Task: estimate the PBE result for a neutral Mg vacancy in MgZnO2 in R-3m (28-atom cell, from the pure elements) (remark: doubtful: it includes the strain energy of another functional's geometry).
Answer: defect formation energy 7.38 eV

Task: estimate the GFN1-xTB (tight binding) result for a neutral Pd vacancy in Pd in Fm-3m (27-atom cell, from the pure elements).
Answer: defect formation energy 0.87 eV
When Pd (fcc, Fm-3m) is measured, the vacancy formation energy is 1.85 eV.

Task: estimate the r2SCAN result for a neutral Si vacancy (site 4 of 5) in SiGe in Cm (30-atom cell, Ge-rich) (remark: doubtful: it includes the strain energy of another functional's geometry).
Answer: defect formation energy 3.45 eV

Task: estimate the PBE result for a neutral P-on-Ga antisite (site 2 of 2) in Ga3AlP4 in Pmm2 (32-atom cell, from the pure elements).
Answer: defect formation energy 2.75 eV

Q: What does PBEsol give for neutral gold on the sodium site (Au_Na) in Na4MgAu in I422, #97 (24-atom cell, chemical potentials of the pure elements)?
A: The defect formation energy is -0.53 eV.

Task: estimate the MACE-MPA-0 (machine-learned potential) result for a neutral indium vacancy (V_In) in InAlO3 in R3c, #161 (40-atom cell, chemical potentials of the pure elements).
Answer: defect formation energy 6.70 eV

Task: estimate the PBEsol result for a neutral Te vacancy (site 3 of 4) in BiSbSeTe2 in P1 (30-atom cell, from the pure elements).
Answer: defect formation energy 1.36 eV

Q: What does LDA give for a neutral aluminum vacancy (V_Al) in ordered In1.5Al0.5O3 in R3, #146 (40-atom cell, chemical potentials of the pure elements) (remark: doubtful: it includes the strain energy of another functional's geometry)?
A: The defect formation energy is 13.02 eV.

Task: estimate the PBE+D3(BJ) result for a neutral Se vacancy (site 4 of 5) in HfTi4Se10 in P-3m1 (45-atom cell, from the pure elements).
Answer: defect formation energy 2.40 eV

Task: estimate the LDA result for a neutral sulfur interstitial (S_i) in antifluorite disodium sulfide (Na-rich limit, 48-atom supercell) (remark: doubtful: it includes the strain energy of another functional's geometry).
Answer: defect formation energy 3.86 eV

Q: What does optB88-vdW give for a neutral niobium vacancy (V_Nb) (6-fold site) in ordered NbS1.5Te0.5 in P3m1, #156 (24-atom cell, chemical potentials of the pure elements) (remark: doubtful: it includes the strain energy of another functional's geometry)?
A: The defect formation energy is 5.50 eV.

Q: What does PBE give for a neutral oxygen interstitial (O_i) in Ba3ZrTi2O9 in P-3m1, #164 (30-atom cell, chemical potentials of the pure elements) (remark: doubtful: it includes the strain energy of another functional's geometry)?
A: The defect formation energy is 4.65 eV.